Computed values

## tetragonal MgLa2Pd2 (space group P4/mbm), neutral O_{i} defect, 30-site supercell
SCAN+rVV10 results
density of states within about 0.4 eV of the Fermi energy: 0.639 states/eV per atom

## orthorhombic RbNa2AuO2 (space group Pnnm), (1 0 0) face, 11.2 Å thick layer
HSE06 results
calculated band gap: 2.3 eV

## monoclinic Zr8NO3 (space group C2/m), neutral Vac_{O} defect (site 1 of 2), 36-site supercell, all Δμ = 0 relative to the elemental phases
LDA results
remark: doubtful: it includes the strain energy of another functional's geometry
formation enthalpy: 6.4 eV

## Mo3WS6 (space group Pm)
SOGGA11 results
formation energy from the elements: -0.6 eV atom⁻¹

## cubic Ba2SnBiO6 (space group Fm-3m), As_{Sn} defect, site fraction 1/4
r²SCAN+SOC results
remark: doubtful
substitution energy E_sub: 1.1 eV

## rhombohedral ordered Cd0.6Hg0.2Zn0.2S (space group R3m), (11-20) face, 4.1 Å thick layer
PBEsol results
specific surface energy: 0.3 J m⁻²

## cubic terbium hexaboride (TbB6) (space group Pm-3m), La_{Tb} defect, site fraction 1/4
PBEsol results
remark: doubtful
density of states within about 0.4 eV of the Fermi energy: 0.732 states/eV per atom

## rhombohedral La4AsTe3 (space group R-3m), (10-10) face, 3.8 Å thick layer
r²SCAN results
work function φ: 3.0 eV